At the DFT-LDA level, the (010) surface of BaScAuTe3 (space group P21/m) (13.0 Å film) shows an ionisation energy of 4.84 eV.

At the rev-vdW-DF2 level, BaAsF (010) (space group No. 12) (4.5 Å slab) shows an E_vac − E_F of 2.89 eV.

According to r²SCAN+rVV10, CaNi4Sn6 (001) (space group No. 121) (9.4 Å slab) has a γ_surf of 0.70 J/m^2.

At the DFT (PBEsol) level, Nb4Au (001) (space group No. 12) (21.7 Å slab) shows an E_vac − E_F of 3.72 eV.

According to TM, a neutral tungsten-on-molybdenum antisite (WMo) in a sheet of WMoSe2Te2 (36-atom simulation cell, with respect to the elemental phases) (remark: doubtful: it includes the strain energy of another functional's geometry) has a defect formation enthalpy ΔH_f of 0.55 eV.

According to HSE06 hybrid DFT, nickel-site rhodium (RhNi) in BaCo3NiO8 (space group No. 166) (1 of 4 replaced) has a net magnetic moment of the simulation cell (spin only) of 5 μ_B and a max. atomic spin moment m_s of 0.604 μ_B.

According to r²SCAN+SOC, HfPd2Au6 (100) (space group No. 12) (11.7 Å slab) has an E_vac − E_F of 4.66 eV.

According to r²SCAN+D3(BJ)-ATM, CrB-type ScSi (100) (7.9 Å slab) has an E_vac − E_F of 4.02 eV.

According to optB88-vdW, CaPt6B2 (space group No. 162) has a DOS within ~0.4 eV of E_F of 0.294 states/eV per atom.

At the HSE06 hybrid DFT level, Y4GaAsS2 (space group No. 10) shows a DOS within ~0.4 eV of E_F of 0.224 states/eV per atom.

At the r²SCAN+D3(BJ) level, TaV3Te8 (space group No. 166) shows an a-axis length of 7.378 Å, a unit-cell edge length c of 20.62 Å, a density of 6.943 g/cm3, a nearest-neighbor distance averaged over all atoms of 2.732 Å and an average interlayer spacing of 6.873 Å.

According to r²SCAN+rVV10, tungsten-site lanthanum (LaW) in wolframite-type MgWO4 (space group No. 13) (1 of 8 replaced) has a net magnetic moment of the simulation cell (spin only) of 3 μ_B and a max. atomic spin moment m_s of 0.728 μ_B.

According to HSE06 hybrid DFT, a (001) film of Sr2SbBr (about 10 Å thick ({100} on the underlying cubic axes), with P for the outermost Sb) has an electron affinity χ of 2.03 eV.

At the MGGAC level, NbNi4 (001) (space group No. 74) (12.2 Å slab) shows a calculated E_g of 0.00 eV.

According to HSE06 hybrid DFT, Ba2IrO4 (100) (space group No. 139) (10.0 Å slab) has an E_vac − E_F of 3.51 eV.

According to DFT-LDA, a (101)-cut slab of Ti3TaMn2 (film thickness ~11 Å, plane indexed on the ordered lattice) has a calculated E_g of 0.00 eV.

According to r2SCAN meta-GGA, Mg2La3In4 (space group No. 12) has an a-axis length of 11.78 Å, a b of 4.979 Å, a unit-cell edge length c of 9.541 Å, a density of 5.930 g/cm3, a nearest-neighbor distance averaged over all atoms of 3.040 Å and a lattice parameter β (conventional cell) of 112.3 degrees.

At the OFR2 level, LaAuZnAs2 (space group No. 156) (remark: doubtful: it includes the strain energy of another functional's geometry) shows a formation energy per atom of -0.76 eV/atom.

According to HSE06 hybrid DFT, Ba2V3O9 (space group No. 4) has a calculated energy of the lowest unoccupied state relative to the highest occupied state of 2.884 eV and a max. atomic spin moment m_s of 0.790 μ_B.

According to PBEsol+D3(BJ), a neutral arsenic-site vacancy (VAs) (8-fold site) in Sr2CdAs2 (space group No. 36) (supercell size: 30 atoms) (remark: doubtful: a missing or small moment may come from starting with too little spin, or none) has a calculated largest gap near E_F of 0.666 eV and a calculated energy of the lowest unoccupied state relative to the highest occupied state of 0.000 eV.

According to DFT (PBEsol), CoRuP2 (001) (space group No. 11) (11.5 Å slab) has an E_vac − E_F of 5.19 eV.

At the DFT (PBEsol) level, a neutral selenium-site vacancy (VSe) (site 3 of 6) in RaGa2SiSe6 (space group No. 1) (30-atom simulation cell, with respect to the elemental phases) shows a defect formation enthalpy ΔH_f of 1.78 eV.

According to r2SCAN meta-GGA, LaSc2Zn (space group No. 123) has an a-axis length of 3.375 Å and a unit-cell edge length c of 8.686 Å.

At the DFT (PBEsol) level, phosphorus-site selenium (SeP) in CrCoP (space group No. 62) (1 of 8 replaced) shows a DOS within ~0.4 eV of E_F of 0.968 states/eV per atom, a spin polarisation of the electronic states near the Fermi level of 31.90 %, a net magnetic moment of the simulation cell (spin only) of 15.02 μ_B and a max. atomic spin moment m_s of 1.679 μ_B.